formula & space group & case & functional & remark & result \\
\hline
triclinic LiMn(PO$_{4}$)(OH) & P$\bar{1}$ & - & r²SCAN & - & density 3.34 g/cm³; energy above competing phases -2 meV/atom; cohesive energy 4.92 eV/atom \\
monoclinic PaHfTe$_{4}$ & P2/m & - & r2SCAN+rVV10 & the magnetic order is undecided & largest atomic moment 0.81 μB; magnetisation 0.06 T; size of the spin polarisation at Fermi level 84 %; lead of parallel spins over the best other order 0.0 meV per magnetic atom \\
orthorhombic La$_{13}$Ni$_{2}$Zn$_{4}$ & Immm & - & r²SCAN & - & density 6.20 g/cm³; energy above competing phases 84 meV/atom; cohesive energy 3.63 eV/atom; states at Fermi level 1.15 per eV per atom \\
orthorhombic Na$_{2}$NiAs$_{2}$ & Cmcm & - & HSE & - & calculated band gap 1.42 eV \\
tetragonal CmRu$_{2}$Si$_{2}$ & I4/mmm & - & r²SCAN & - & calculated band gap 0.00 eV \\
hexagonal Ti$_{3}$V$_{3}$Ge$_{2}$B & P$\bar{6}$2m & spin-restricted & r²SCAN & - & shear modulus 55 GPa; Young's modulus 148 GPa \\
trigonal CrRuCl$_{6}$ & P$\bar{3}$1m & - & r2SCAN+U & - & volume 25.6 Å³ per atom \\
triclinic Mn$_{2}$(SO$_{4}$)$_{3}$ & P$\bar{1}$ & - & r2SCAN+U & - & shear modulus 29.1 GPa; Young's modulus 73 GPa \\